[r2SCAN+rVV10//rev-vdW-DF2] the reaction SiCl3N(CH3)2* → N(CH3)2* + SiCl3* on Mo/Si-terminated tetragonal MoSi2(110) (remark: the same calculation in rev-vdW-DF2 missed its lab check; only an estimate, as no saddle converged): reaction barrier measured from the adsorbed reactant = 0.92 eV, ETS relative to the gas-phase reactant = -0.61 eV
[rev-vdW-DF2] H atom transfer from adsorbed CH2CHCCH to the Al-terminated Ni2Al3(10-11) surface, leaving CH2CHCC* (remark: this method missed its lab check): reaction barrier measured from the adsorbed reactant = 1.58 eV, ETS relative to the gas-phase reactant = -2.05 eV
[optB88-vdW//rev-vdW-DF2] reaction HI* → H* + I* on Rh(111) precovered with 1.9 (Cp) per nm², 1.57 nm² cell (remark: the same calculation in rev-vdW-DF2 missed its lab check on clean surfaces' barriers; the saddle is mainly another motion than the bond's breaking): reaction barrier measured from the adsorbed reactant = 0.04 eV, ETS − E(separately adsorbed products) = 2.03 eV
[optB88-vdW//rev-vdW-DF2] the reaction CH3CH(CH3)NH2* → CH3CH(CH3)NH* + H* on Al-terminated NiAl(100) (remark: the same calculation in rev-vdW-DF2 missed its lab check): reaction barrier measured from the adsorbed reactant = 0.77 eV, ETS relative to the gas-phase reactant = -0.79 eV
[rev-vdW-DF2] the reaction CH3CH2OH* → CH3CH2O* + H* on Ru(0001) precovered with 1.9 (MeCp) per nm², 1.59 nm² cell (remark: this method missed its lab check on clean surfaces' barriers): reaction barrier measured from the adsorbed reactant = 0.53 eV, ETS − E(separately adsorbed products) = 1.31 eV
[rev-vdW-DF2] decomposition of chemisorbed or physisorbed HCO to surface-bound CO and H on Al/Ru-terminated RuAl(110) (remark: this method missed its lab check): reaction barrier measured from the adsorbed reactant = 0.52 eV
[optB88-vdW//rev-vdW-DF2] decomposition of surface-bound CH3OH to surface-bound CH3O and H on Mo(321) with 7.2 coadsorbed Cl atoms per nm², 1.11 nm² cell (remark: the same calculation in rev-vdW-DF2 missed its lab check on clean surfaces' barriers): reaction barrier measured from the adsorbed reactant = 0.32 eV, ETS − E(separately adsorbed products) = 1.45 eV, transition-state destabilisation relative to the clean surface, both energies referenced to the gas (positive = less stable) = 0.04 eV
[optB88-vdW//rev-vdW-DF2] the reaction SiH3Cl* → SiH3* + Cl* on Si-terminated tetragonal WSi2(112) precovered with 12.9 O per nm², 1.24 nm² cell (remark: the same calculation in rev-vdW-DF2 missed its lab check on clean surfaces' barriers; the surface itself rearranges; it may split as it lands; may include a further rebuilding of the surface): reaction barrier measured from the adsorbed reactant = 1.60 eV